Simulation summary

Compound & System & Method & Remark & Energy above the wurtzite film [meV per formula unit] \\
\hline
GaN:Lu (33.3 cat%), layered hexagonal structure with the layers fixed flat & clamped to the wurtzite phase's (0001) plane at -2% biaxial strain, one quasi-random Ga32Lu16N48 cell & PBEsol & not checked against measurements & 422.9 \\
AlN:Y (8.33 cat%), layered hexagonal structure with the layers fixed flat & clamped to the wurtzite phase's (0001) plane at -1% biaxial strain, one quasi-random Al44Y4N48 cell & LDA & not checked against measurements & 454.2 \\
layered hexagonal (held flat) Al0.67Sc0.33N with Y on 16.7% of the cation sites & clamped to the wurtzite phase's (0001) plane at 0% biaxial strain, one quasi-random Al24Sc16Y8N48 cell & r2SCAN & not checked against measurements & 187.8 \\
Zn/Ti co-substituted AlN in the layered hexagonal phase, kept flat, with cation-site fractions of 8.33% and 8.33%, respectively & clamped to the wurtzite phase's (0001) plane at +2% biaxial strain, one quasi-random Al40Zn4Ti4N48 cell & LDA & not checked against measurements & 188.8 \\
Zn/Si co-substituted AlN in the layered hexagonal phase, kept flat, with cation-site fractions of 16.7% and 16.7%, respectively & clamped to the wurtzite phase's (0001) plane at +2% biaxial strain, one quasi-random Al32Zn8Si8N48 cell & LDA & not checked against measurements & 350.5 \\
Al0.75Sc0.25N in the flat-layer P6_3/mmc-type hexagonal structure (planarity imposed), cation sites 6.25% occupied by Zr and 2.08% vacant for charge neutrality & clamped to the wurtzite phase's (0001) plane at -3% biaxial strain, one quasi-random Al32Sc12Zr3N48 cell & LDA & not checked against measurements & 346.7 \\